Calculated properties

monoclinic Ag6AsPS8 [Pm] (-1.6% uniaxial strain along [100]) was studied in DFT (PBEsol) (remark: without LO-TO splitting), where its maximum zone-center phonon frequency (no LO-TO splitting) equals 502 1/cm.